DFT results

| crystal | space group | functional | mean-field ordering temperature excluding 4f moments [K] | Weiss temperature neglecting the 4f magnetic moments [K] | magnon band width [meV] |
|---|---|---|---|---|---|
| Tb₃FeGaS₇ | No. 173 | DFT-r2SCAN | 278 | -283 | 37 |